Calculated properties

Formula  Space group  Case  measured  Method  Computed electronic band gap [eV]
CoPt2NiSi4  Pm  -3% biaxial strain in the (010) plane  -  TPSS  0.00
alpha-GaN  -  -3% biaxial strain in the (11-20) plane  unstrained GaN (wurtzite, P63mc): band gap 3.4 eV (at Γ)  GW (G0W0 from PBE)  2.95
Ge4S5Te3  Pm  on the lattice of Hf4S5Te3  -  DFT-LDA  0.00
Mo2SeTe3  P-6m2  -1% biaxial strain in the (0001) plane  -  HSE06@PBE  0.77